Simulation summary

formula; space group; method; atomic volume [Å^3/atom]
KAu11Ga20; P-3m1; r2SCAN+rVV10; 19.6